Formula & Space group & System & Functional & Remark & Result \\
\hline
HZO (HfZrO4) & Pc, no. 7 & tungsten substituting for hafnium, polar orthorhombic phase, Hf and Zr in alternate (001) planes, charge -2, spin 1, about C1 symmetry, nucleus: Zr with 7 O at 2.06 to 2.33 Å and 1 W at 2.87 Å, 2.87 Å from the atom with the most spin & r2SCAN on HSE06 geometries & not checked against measurements; this charge is never the stable one & quadrupole coupling eQVzz/h of ⁹¹Zr 27.2 MHz \\
monoclinic zirconia & - & interstitial fluorine paired with chlorine substituting for oxygen, charge -1, spin 1/2, on the O site with 3 Zr at a mean 2.09 Å, about C1 symmetry, nucleus: Zr with 7 O at 2.05 to 2.28 Å, 5.63 Å from the atom with the most spin & DFT-HSE06 & not checked against measurements & quadrupole coupling eQVzz/h of ⁹¹Zr -23.7 MHz; field-gradient asymmetry η 0.15 \\